{"formula": "freestanding polar orthorhombic (Pmn2_1) HfO2 (010) slab with 5 cation layers", "case": "indexed on a 3.4 × 5.1 × 3.8 Å cell, bare", "xc": "HSE06 on r2SCAN+rVV10 geometries", "remark": "not checked against measurements; the k-mesh can miss a band edge", "IE (higher-E_vac face) [eV]": 8.43, "ionization potential (IP) at the face with the lower vacuum level [eV]": 7.72, "EEA on the high-vacuum-level side of the film [eV]": 3.39, "electron affinity χ at the face with the lower vacuum level [eV]": 2.68, "theoretical band gap (counting any surface states) [eV]": 5.04}
{"formula": "gas-phase reaction (CH3)2NNH2 → CH3NCH2 + NH3", "xc": "rev-vdW-DF2//PBE0-D3(BJ)", "remark": "not checked against measurements", "reaction enthalpy at 298 K [kJ/mol]": -39.3}
{"formula": "In-Ga-Zn oxide (amorphous, 3:1:1 metal atomic ratio)", "case": "14 Zn atoms, defect-free, quenched sample 1", "xc": "HSE06 on r2SCAN geometries", "remark": "such values missed their lab check; a learned potential made the glass", "average absolute nuclear quadrupole coupling constant C_Q of ⁶⁷Zn across all sites [MHz]": 23.1, "mean absolute ⁶⁷Zn quadrupolar coupling constant C_Q over the 10 sites coordinated by 4 O atoms [MHz]": 21.0, "mean absolute ⁶⁷Zn quadrupolar coupling constant C_Q over the 3 sites coordinated by 5 O atoms [MHz]": 22.7}
{"formula": "I-atom loss on electron ionization of gaseous TeI3 (products: TeI2⁺ + I + 2 e⁻)", "xc": "r2SCAN-D4//ωB97X-D3(BJ)", "remark": "not checked against measurements", "Eth (thermochemical, 0 K) [eV]": 8.90}
{"formula": "C-decorated hcp Ru (10 -9 -1 7)/(5 -11 6 7) 22° asymmetric GB", "case": "lowest arrangement found, 6.75 solute atoms per nm²", "xc": "LAK + Landauer transport", "remark": "the same calculation in r2SCAN missed its lab check on pure metals' clean boundaries", "solute contribution to the specific grain boundary resistance [fΩ m²]": 0.093, "specific resistance [fΩ m²]": 0.757, "average electron reflection coefficient, incident from the (10 -9 -1 7) grain [%]": 54.1, "average electron reflection coefficient, incident from the (5 -11 6 7) grain [%]": 55.2, "area-normalized Landauer conductance [×10¹⁵ S/m²]": 0.7219}
{"formula": "second transition state in the aqueous cleavage of the Si-O bond of Si(OSiH3)(OH)2-OSiH3 (a cluster model of SiO2) by water (helped by H2PO4⁻)", "case": "3 further explicit waters, etchant at 1 mol/L, associative path; at this point: H transfer", "xc": "ωB97M-V/SMD//B3LYP-D4", "Si-O Wiberg bond order (bond to the leaving group)": 0.54, "intrinsic atomic orbital (IAO) charge on the Si center [e]": 1.85, "intrinsic atomic orbital (IAO) charge of the departing oxygen [e]": -1.01}
{"formula": "perovskite SrTiO3 with 1 La for Sr and 1 Li for Sr in 4 formula units", "case": "lowest arrangement found, stress-free, space group Cm, pseudocubic axes a ≤ b ≤ c, single domain at 0 K and fixed strain", "xc": "r2SCAN+rVV10 with PBEsol's Born charges and ε∞", "remark": "this method missed its lab check; the cell is polar, so this may be a frozen ferroelectric's response; omits the quantum motion that keeps real SrTiO3 non-polar", "secant permittivity along a between ±1 MV/cm": 77.7, "polarization change ΔP along a under an applied field of 1 MV/cm [μC/cm2]": 6.79, "ESD at 1 MV/cm along a [J/cm³]": 3.33}
{"formula": "low-density a-InGaZnO4 (ρ = 5.24 g/cm³)", "case": "H atom (of a hydroxyl; nearest O at 0.974 and 1.95 Å; its O has In at 2.12 Å (which has 6 O), In at 2.22 Å (5 O)) at interstitial H (charge -1; as a hydroxyl; nearest metals In at 2.4 Å, In at 2.5 Å, Zn at 2.6 Å, Zn at 2.8 Å and Ga at 3.1 Å)", "xc": "HSE06 on r2SCAN geometries", "remark": "such values missed their lab check, which had only other elements; a learned potential made the glass; metals trap two of the electrons, and in HSE06 such forms are almost never as stable as charge +1; includes a lasting rearrangement of the glass", "²H QCC (C_Q) [MHz]": 0.272, "asymmetry ηQ of the quadrupole coupling tensor": 0.08}